Computed values

Within HSE06 hybrid DFT, the point defect Cd_In in tetragonal Ba2In2O5 (barium indate) (P4/mmm, No. 123) (substitution level 1/8) is found to have a computed energy gap between occupied and unoccupied states of 0.000 eV.
Within DFT (PBEsol), trigonal Cd1 Hg5 S2 Te4 (P3m1, No. 156) is found to have a computed energy gap between occupied and unoccupied states of 0.000 eV.
Within DFT (PBEsol), the point defect P_O in cubic antiperovskite Ca3GeO (Pm-3m, No. 221) (substitution level 1/8) is found to have a computed energy gap between occupied and unoccupied states of 0.000 eV.
The point defect V_O^{0} in rhombohedral barium lanthanum ruthenium oxide Ba2LaRuO6 (R-3, No. 148) (30-atom supercell) was studied in HSE06 hybrid DFT (remark: not the ground state), where its computed energy gap between occupied and unoccupied states equals 0.269 eV, its cell spin magnetic moment equals 7 μ_B and its largest single-site spin moment (m_max) equals 1.853 μ_B.